{"compound": "LuOI", "space_group": "P4/nmm", "system": "at 300 K", "method": "r²SCAN+rVV10", "lattice thermal conductivity along the a axis [W/(m K)]": 6.9, "lattice thermal conductivity along [010] [W/(m K)]": 6.9, "c-axis lattice thermal conductivity [W/(m K)]": 0.57}
{"compound": "Au₂BaO₄", "space_group": "I4₁/a", "system": "p-type carriers", "method": "r²SCAN + spin-orbit coupling", "remark": "The holes are so heavy that they may hop rather than move in bands, which the calculation assumes", "maximum power factor per unit relaxation time (PF/τ) at 300 K [×10¹⁰ W/(m K² s)]": 13, "maximum power factor per unit relaxation time (PF/τ) at 600 K [×10¹⁰ W/(m K² s)]": 21, "maximum power factor per unit relaxation time (PF/τ) at 900 K [×10¹⁰ W/(m K² s)]": 25}
{"compound": "LaNi₂Si₂", "space_group": "I4/mmm", "method": "r2SCAN", "La RMS displacement per axis at 0 K [Å]": 0.033, "Ni RMS displacement per axis at 0 K [Å]": 0.047, "Si RMS displacement per axis at 0 K [Å]": 0.050}
{"compound": "AgBa₄CuO₆", "space_group": "Cmcm", "system": "temp. 600 K", "method": "r2SCAN", "median heat-carrier MFP [nm]": 16, "median vg of heat-carrying phonons [km s⁻¹]": 2.3, "median relaxation time of heat-carrying phonons [ps]": 6.8}
{"compound": "α-molybdenum monoboride", "experiment": "resistivity 45 μΩ cm (α, tetragonal)", "method": "r2SCAN", "ρ (I ∥ a) at 300 K [μΩ cm]": 12, "resistivity parallel to c at 300 K [μΩ cm]": 17}
{"compound": "BaF₁₀Se₂", "space_group": "C2/c", "system": "p-type carriers", "method": "HSE06 + spin-orbit coupling", "thermopower S with 1e+18 carriers/cm³ at 900 K [uV/K]": 818, "thermopower S with 1e+19 carriers/cm³ at 900 K [uV/K]": 620, "thermopower S with 1e+20 carriers/cm³ at 900 K [uV/K]": 421, "thermopower S with 1e+21 carriers/cm³ at 900 K [uV/K]": 220}
{"compound": "YCrO4", "space_group": "I41/a", "method": "r²SCAN+U", "Y phonon band center [cm^-1]": 174, "Cr phonon band center [cm^-1]": 380, "O phonon band center [cm^-1]": 437}
{"compound": "Ba₂Fe₄Nd₂O₁₁", "space_group": "Cmmm", "method": "r²SCAN+U and HSE06", "static k value": 28.6}
{"compound": "Cr₈Mn₃S₁₆Zn", "space_group": "R3m", "method": "r2SCAN", "Zn RMS displacement per axis at 0 K [Å]": 0.045, "Mn RMS displacement per axis at 0 K [Å]": 0.046, "Cr RMS displacement per axis at 0 K [Å]": 0.041, "S RMS displacement per axis at 0 K [Å]": 0.048}
{"compound": "K2NiF4-type rubidium tetrachlorocadmate", "system": "electrons as charge carriers", "method": "HSE06 + spin-orbit coupling", "thermopower S with 1e+18 carriers/cm³ at 900 K [uV/K]": -559, "thermopower S with 1e+19 carriers/cm³ at 900 K [uV/K]": -363, "thermopower S with 1e+20 carriers/cm³ at 900 K [uV/K]": -180}
{"compound": "B₂Ba₂FeO₆", "space_group": "P1̄", "method": "r²SCAN+U", "remark": "without LO-TO splitting", "maximum zone-center phonon frequency (no LO-TO splitting) [cm^-1]": 1234}
{"compound": "Ba3Zn6Si4TeO20", "space_group": "C2/m", "system": "electrons", "method": "r²SCAN + spin-orbit coupling", "thermopower S with 1e+18 carriers/cm³ at 600 K [uV/K]": -479, "thermopower S with 1e+19 carriers/cm³ at 600 K [uV/K]": -284, "thermopower S with 1e+20 carriers/cm³ at 600 K [uV/K]": -114}
{"compound": "BaS₂Zn", "space_group": "Pnma", "method": "r²SCAN+rVV10", "average on-site force constant of Ba [N/m]": 75, "average on-site force constant of Zn [N/m]": 99, "average on-site force constant of S [N/m]": 101}
{"compound": "AgCr₄MnS₈", "space_group": "F4̄3m", "system": "temp. 300 K", "method": "r2SCAN", "phonon frequency below which 50% of the heat is carried [cm^-1]": 40, "phonon frequency below which 90% of the heat is carried [cm^-1]": 144}
{"compound": "N₂S₂Sr₅", "space_group": "C2/m", "method": "r²SCAN+rVV10 and r²SCAN", "Fröhlich α (electrons)": 1.37, "polaron binding energy for electrons [meV]": 56, "effective mass of the electron polaron [m0]": 0.41, "αh": 3.85, "h⁺ polaron binding energy [meV]": 159, "polaron-renormalized hole effective mass [m0]": 6.2}
{"compound": "LaO₄ScSr", "space_group": "Cmc2₁", "system": "electrons as charge carriers", "method": "r²SCAN + spin-orbit coupling", "thermopower S with 1e+18 carriers/cm³ at 900 K [uV/K]": -688, "thermopower S with 1e+19 carriers/cm³ at 900 K [uV/K]": -490, "thermopower S with 1e+20 carriers/cm³ at 900 K [uV/K]": -295, "thermopower S with 1e+21 carriers/cm³ at 900 K [uV/K]": -126}